Computed values

Bi<sub>2</sub>CaMg<sub>2</sub> (P-3m1) / GGA-PBE / electron effective mass m* 0.04 m_0
Li<sub>2</sub>O<sub>6</sub>SbTa (P4/m) / PET-OMAD-S (machine-learned potential) / incompressibility 154 GPa